ZnIn2SnAs4 (I-42m, no. 121) | HSE06 + spin-orbit coupling | undoped carriers of each sign (300 K): 8.2e+13 per cm³ | undoped carriers of each sign (600 K): 3.6e+16 per cm³ | undoped carriers of each sign (900 K): 3.9e+17 per cm³
Y4Zr3O12 (P1), at 300 K | r2SCAN meta-GGA | lattice thermal conductivity within one 100 nm grain (a): 2.5 W/(m K) | lattice thermal conductivity within one 100 nm grain (b): 2.2 W/(m K) | lattice thermal conductivity within one 100 nm grain (c): 2.3 W/(m K)
BaVO3 (Pm-3m, no. 221), Ba(3d5/2) photoemission peak | HSE06 hybrid DFT | binding energy from the Fermi level: 773.46 eV
monoclinic Na2CO3 | r2SCAN meta-GGA (remark: has imaginary modes) | most imaginary phonon frequency: -72 cm-1 | highest phonon frequency: 1569 cm-1 | highest longitudinal phonon frequency at gamma: 1569 cm-1